DFT results

compound  space group  case  theory  remark  result  measured
high-pressure uranium trioxide  -  (100) surface plane, 5.2 Å film  PBEsol+U  -  specific surface energy 0.45 J m⁻²  -
Mg4IrPtAl2  P-6m2, No. 187  (11-20) surface plane, 8.6 Å film  r2SCAN  -  WF 4.21 eV  -
TiPt5  Cmmm  (100) surface, 3.9 Å film  r2SCAN+SOC  -  calculated band-gap energy 0.00 eV  -
cubic double perovskite Ba2ZnUO6  -  neutral zinc-on-barium antisite, 30-atom cell  DD-r2SCANH  -  calculated largest spacing between adjacent energy levels near the Fermi level 4.059 eV; calculated energy separation between the highest filled and lowest empty states 4.059 eV  -
Mg3CdZn3O7  Cm, No. 8  neutral vacancy on the oxygen sublattice (site 1 of 7), 28-atom cell  HISS  -  calculated largest spacing between adjacent energy levels near the Fermi level 3.020 eV; calculated energy separation between the highest filled and lowest empty states 3.020 eV  -
MoPtNi2  Pnma  neutral Ni vacancy (site 1 of 2), 32-atom cell  BEEF-vdW  -  D(E) averaged from about 0.4 eV below to about 0.4 eV above EF 0.836 states/eV per atom  -
SrSn2Te3  C2/m, No. 12  antimony-for-tellurium substitution (site 1 of 2), 1 in 15  HSE06  doubtful: the cells may differ in a second way, such as a distortion that only some of them made, so their differences needn't come from the stated change  calculated largest spacing between adjacent energy levels near the Fermi level 0.999 eV; calculated energy separation between the highest filled and lowest empty states 0.000 eV  -
Ce2O2S  P-3m1, No. 164  (11-20) surface plane, 3.9 Å film  MS0  -  largest on-site spin moment 0.881 μ_B  -
Ni5Ga4Al  P4/mmm  (110) surface, 6.1 Å film  LDA  -  WF 4.90 eV  -
ZrTaTiWC4  Cm  -  HISS  -  calculated band-gap energy 0.00 eV  -
Sr2Pt2Pd2P3  I-4m2, No. 119  -  r2SCAN+D3(BJ)-ATM  -  D(E) averaged from about 0.2 eV below to about 0.2 eV above EF 0.353 states/eV per atom  -
TaSi2  P3212  Cu substituting for Si, 1 in 18  r2SCAN  -  cell parameter a 4.776 angstrom; lattice constant c 6.580 angstrom; doped-site bond distance d_avg, averaged over the 14 nearest neighbours 2.827 angstrom; volumetric strain based on volume per atom 0.216 %  -
2H-tungsten disulfide  P63/mmc, No. 194  yttrium-for-tungsten substitution, 1 in 8  rVV10  -  substitution energy E_sub 0.79 eV  -
V8N  P42/mnm, No. 136  -  r2SCAN  -  C33 345.3 GPa; C44 53.37 GPa; Poisson's ratio (Hill) 0.357; longitudinal acoustic velocity (polycrystalline average) 6.980 km/s; polycrystalline transverse sound velocity 3.293 km/s; Debye temperature from elastic constants 476.9 K  -
KH3Cu2Se2O10  C2/m  neutral Cu vacancy, 36-atom cell  PBEsol0  doubtful  calculated largest spacing between adjacent energy levels near the Fermi level 2.220 eV  -
MgNb2Ir2  P4/mbm, No. 127  (100) surface plane, 3.8 Å film  HSEsol  -  WF 4.29 eV  -
YSc5InN7  Cm, No. 8  neutral vacancy on the scandium sublattice (site 4 of 5), 28-atom cell, from the pure elements  PBEsol  doubtful  E_f 9.54 eV  -
TiCoCuAl  F-43m, No. 216  hafnium-for-titanium substitution, 1 in 8  TASK  -  D(E) averaged from about 0.4 eV below to about 0.4 eV above EF 0.673 states/eV per atom  -
Sr6Pt2Au  P-31m  (11-20) surface, 3.7 Å film  HISS  -  calculated band-gap energy 0.00 eV  -
lanthanum vanadate (LaVO4)  P21/c, No. 14  niobium-for-vanadium substitution, 1 in 4  r2SCAN  -  substitution energy E_sub -0.18 eV  -
Sc6MnGa5  Immm, No. 71  -  SG4  -  D(E) averaged from about 0.4 eV below to about 0.4 eV above EF 0.428 states/eV per atom  -
NpAl2  Fd-3m, No. 227  -  PBEsol  -  D(E) averaged from about 0.4 eV below to about 0.4 eV above EF 1.915 states/eV per atom; spin polarisation in the vicinity of the Fermi level 69.17 %; largest on-site spin moment 3.677 μ_B  ordered moment = 1.5 μB (cubic Laves phase (MgCu2 type), for Np, neutron diffraction or Mössbauer)
Mg6Ga5Al  Immm, No. 71  (001) surface plane, 12.8 Å film  r2SCAN  -  D(E) averaged from about 0.2 eV below to about 0.2 eV above EF 0.351 states/eV per atom  -
MgHgSeTe  Pmm2, No. 25  -  evGW@r2SCAN  -  calculated largest spacing between adjacent energy levels near the Fermi level 1.253 eV; calculated energy separation between the highest filled and lowest empty states 1.253 eV  -
Ga6Te2Se3S  Cm, No. 8  -  revTPSS  doubtful: it includes the strain energy of another functional's geometry  ΔHf -0.48 eV atom⁻¹  -
PbGe3STe2Se  Cm  -  r2SCAN  doubtful: the cell and its end members may not have kept one structure  alloy formation enthalpy from the Cm parent compounds PbGe3SSe3 and PbGe3STe3 3.922 meV/atom  -
BaCa4Te2Se3  Cm  -  HSE06  -  ρ 4.256 g/cm³; average nearest-neighbor distance 3.043 angstrom; cell parameter a 14.68 angstrom; lattice constant b 4.408 angstrom; lattice constant c 10.92 angstrom; angle between the a and c axes of the conventional cell 119.3 degrees  -
BeZn2SeTe2  P3m1, No. 156  (11-20) surface plane, 6.1 Å film  LDA  -  calculated Eg (direct) 1.998 eV  -
InGa5As5Sb  Pm, No. 6  neutral interstitial copper atom, 24-atom cell, from the pure elements  PBEsol+D3  doubtful: it includes the strain energy of another functional's geometry  E_f 1.49 eV  -
Y2Rh5As2  P4/mmm, No. 123  silver-for-rhodium substitution (14-fold site), 1 in 20  LAK  -  D(E) averaged from about 0.4 eV below to about 0.4 eV above EF 0.437 states/eV per atom  -
K2ZrTaO6  Fm-3m, No. 225  -  r2SCAN  -  cell parameter a 8.174 angstrom  -
Fe3Co4Si  I4/mmm, No. 139  neutral vacancy on the cobalt sublattice, 32-atom cell  r2SCAN  -  avg. 1NN radial relaxation around the defect (+ outward, − inward) -0.037 angstrom; maximum atomic displacement in the host lattice 0.098 angstrom  -